Simulation summary

rSCAN run on tetragonal AlIn2GaP4 [P-42m, No. 111] (remark: doubtful: it includes the strain energy of another functional's geometry) finished: energy of mixing ΔE_mix (reference states: In3GaP4 and Al3GaP4, both in space group P-43m) = 8.508 meV atom⁻¹